1. TaNb4N5 (R-3m), at 8 GPa: GGA-PBEsol lattice constant a 3.075 Å, unit-cell parameter c 37.60 Å, mass per unit volume 10.07 g/cm^3, ⟨d_NN⟩ 2.166 Å, shortest bond length from Ta to its first coordination sphere 2.155 Å, largest Ta–ligand distance in the first coordination shell 2.155 Å
2. 6H-CSi, +1% equibiaxial strain in (0001): GGA-PBEsol lattice constant a 3.111 Å, unit-cell parameter c 15.08 Å, mass per unit volume 3.159 g/cm^3, ⟨d_NN⟩ 1.893 Å, shortest bond length from C to its first coordination sphere 1.891 Å, largest C–ligand distance in the first coordination shell 1.902 Å; vs experimental value: unstrained CSi (6H, P63mc): density 3.22 g/cm³ (ceramic, hot pressed, 92% 6H with minor other polytypes, minimal porosity); unstrained CSi (α, 6H, P63mc): a = 3.073, c = 15.07 Å
3. hexagonal BN, -1.5% equibiaxial strain in (0001): rev-vdW-DF2 lattice constant a 2.474 Å, unit-cell parameter c 6.569 Å, mass per unit volume 2.367 g/cm^3, ⟨d_NN⟩ 1.428 Å, shortest bond length from B to its first coordination sphere 1.428 Å, largest B–ligand distance in the first coordination shell 1.428 Å; vs experimental value: unstrained BN (hexagonal (h-BN), P63/mmc): a = 2.504, c = 6.666 Å; unstrained BN (hexagonal, P63/mmc): density 2.2 g/cm³
4. tetragonal PbTiO3 (P4mm): GGA-PBE lattice constant a 3.837 Å, unit-cell parameter c 4.754 Å, mass per unit volume 7.189 g/cm^3, ⟨d_NN⟩ 1.990 Å, shortest Pb–X distance (X any atom) 2.492 Å; vs experimental value: a = 3.902, c = 4.143 Å (tetragonal perovskite), density 7.9 g/cm³ (single crystal)